Calculated properties

Crystal  Space group  Case  Method  Remark  Calculated band gap [eV]  measured
NbTaK2O6  R3m  superlattice with a 1 + 1 repeat  WC  -  2.2  KTa0.5Nb0.5O3 (alloy): band gap 3.6 eV
MoTiS2TeSe  P3m1  superlattice with a 1 + 1 repeat  HSE  -  0.0  -
Sn2Au  Fm-3m  -  r²SCAN  -  0.0  Sn2Au (Pbca): band gap 0 eV (a metal, no gap)
Sn2SeS  Pm  superlattice with a 3 + 3 repeat  N12-SX  -  0.8  -
AuPt4Ru  Amm2  -  GGA-PBEsol  -  0.0  -
PdErAsP  P4/nmm  -  PBEsol+U  -  0.0  -
GaCoRhMn  F-43m  -  HSE  -  0.0  -
Ca3MgC  Pm-3m  -  optB88-vdW  -  0.0  -
CrVN  P-31m  superlattice with a 2 + 2 repeat  PBEsol+DMFT  -  0.0  -
NbTaZrN  P4mm  superlattice with a 1 + 1 repeat  AM05  -  0.0  -
Sn2ZnMgSb4  P2221  superlattice with a 2 + 2 repeat  GGA-PBEsol  doubtful: the gap is so narrow that the bands may be crossed or inverted  0.0  -
WO3  P63  -  GGA-PBEsol  doubtful: two programs disagree under PBEsol  2.2  WO3 (P21/c): band gap 2.75 eV